Computed values

* α-cristobalite SiO2(101) with 4.9 single silanols per nm², band of the rock of CH3 bonded to Mo (the higher in wavenumber of 2 such; one mode per cell) at the reacting site after the step O-MoCl4* + AlMe3 → O-MoMeCl3* + AlMe2Cl (earlier: MoCl5 binds at O-H and loses Cl as HCl), 1.6 nm² cell: DFT-PBEsol (remark: not checked against measurements; the product may have lower forms) infrared intensity (per cell, field normal to the surface) 0.2 km/mol